Calculated properties

[MACE-MPA-0+D3(BJ) (machine-learned potential)] ordered MgS0.5Se0.5 (space group No. 115), +2% (001) biaxial strain, out-of-plane dimension fixed: energy relative to the unstrained cell = 6.872 meV/atom, mean in-plane stress, positive in tension = 2.169 GPa